With r2SCAN+rVV10, we obtain for Li2Pt3B in P4332 a density of states within about 0.4 eV of the Fermi energy of 0.355 states/eV per atom.
Calculations on a slab model of the (0001) surface of Zr3Al (approximately 10 Å thick, with Na on the outermost Zr sites) with r²SCAN yield a work function φ of 3.2 eV.
With GGA-PBEsol, we obtain for the (10-10) surface of In3AlGa2P3As3 in P31m (12.3 Å film) (remark: doubtful: it includes the strain energy of another functional's geometry) a surface energy per unit area of 0.5 J m-2.
Calculations on a neutral Zn monovacancy (site 3 of 3) in trigonal Mg2CdZn3S6 in No. 156 (36-atom supercell, referenced to the pure elements) with PBE+D3 (remark: doubtful: it includes the strain energy of another functional's geometry) yield a defect formation enthalpy ΔHf of 4.2 eV.
Calculations on rhombohedral KNaTaNbO6 in No. 160 with MACE-MPA-0+D3(BJ) (machine-learned potential) yield a V/N of 13 A^3/atom.
With SevenNet-0+D3(BJ) (machine-learned potential), we obtain for InGaSSe in R3m a lowest optical-branch frequency at the BZ center (negative for an imaginary mode) of 33.61 1/cm.
With GGA-PBE, we obtain for the (100) surface of tetragonal TaZrN in No. 129 (d_slab = 7.7 Å) a work function φ of 3.3 eV.
With PET-OMat-S (machine-learned potential), we obtain for a neutral As vacancy in LuAsO4 in I41/amd (48-atom cell, from the pure elements) a defect formation enthalpy ΔHf of 8.5 eV.
With GGA-PBE, we obtain for a neutral Ge monovacancy (site 2 of 6) in monoclinic Ge3Si2C in No. 8 (36-atom supercell, referenced to the pure elements) (remark: doubtful: it includes the strain energy of another functional's geometry) a defect formation enthalpy ΔHf of 0.8 eV.
With HSE06@PBE, we obtain for the (11-20) surface of beta-NaS (d_slab = 11.3 Å) an E_vac − E_CBM of 2.6 eV.
With GGA-PBE, we obtain for the (001) surface of monoclinic Ni2GeSi in No. 11 (d_slab = 11.5 Å) a work function φ of 4.4 eV.
Calculations on the (100) surface of monoclinic GaAl5 in No. 12 (d_slab = 6.0 Å) with GGA-PBE (remark: doubtful: the k-mesh, or the interpolation on it, may be too coarse) yield a density of states within about 0.2 eV of the Fermi energy of 0.413 states/eV per atom.